According to r2SCAN+rVV10, NaYTe2 (R-3m) has a net magnetic moment μ of 0.0 Bohr magnetons per atom.
At the DFT-HSE06 level, MoO2Cl2 (P21) shows a theoretical energy band gap of 3.1 eV.
At the DFT-r2SCAN level, half-Heusler TiRuSb shows a largest site-resolved magnetic moment of 0.55 Bohr magnetons, a Js of 0.18 T, a magnitude of the spin polarisation of the Fermi-level density of states of 48 % and an energy of the lowest non-ferromagnetic order relative to the ferromagnetic state of 15 meV per magnetic atom.
According to PET-MAD (on structures that it relaxed, not DFT), hexagonal ZrBeSi(10-12) (P63/mmc) has a MLIP activation barrier Ea for H2 dissociation from the gas phase at MLIP-optimized geometries of 0.00 eV and a dissociation barrier of adsorbed H2 (MLIP, on MLIP-relaxed structures) of 0.12 eV.
According to DFT-r2SCAN, hexagonal TmPtIn (P-62m) has a volume of 21 Å³/atom.
According to r2SCAN+rVV10, tetragonal Tl2BaF4 (I4/mmm) has a theoretical band gap of the free-standing monolayer of 4.52 eV.
At the DFT-HSE06 level, Pb2TeO5 (C2/c) shows a theoretical energy band gap of 3.4 eV.
At the r2SCAN+rVV10 level, the (001) surface of CsPt2AuS4 (Cmmm) (another cut) shows a specific surface energy of 0.3 J/m^2.
According to RPBE, tetragonal Zr3Co3SnBi2(001) (I-4m2) has a CH3 adsorption energy (RPBE) of 0.44 eV.
At the DFT-HSE06 level, ⅔ CF3 + ⅓ As on Ge(111) at +3% strain shows an ionization energy of 6.09 eV.
At the DFT-HSE06 level, monoclinic Na3ScBr6 (C2) shows a theoretical lowest direct bandgap of 4.72 eV.
At the DFT-PBEsol level, rhombohedral Cs2BaW2O8 (R-3m) shows a ρ of 5.90 g/cm³.